1. Al at the Σ19 (116)[1-10] symmetric tilt grain boundary in bcc Mo, one solute atom per 0.61 nm²: r2SCAN meta-GGA (remark: not checked against measurements) free-surface segregation energy from a substitutional site in bulk Mo (negative if bound) (solute at its most stable site on either fracture surface) -1.25 eV
2. niobium at the coincidence-lattice interface of molybdenum (110) with the titanium-terminated (111) face of TiN, area per solute 0.98 nm², supercell with 14:13 surface cells, rotation angle 0.8°, in-plane strains in TiN of 0.2% and -2.7%: r2SCAN meta-GGA (remark: not checked against measurements; an idealized interface, with no sites tried inside the TiN) free-surface segregation energy from a substitutional site in bulk Mo (negative if bound) (solute on the Mo fracture surface) -0.21 eV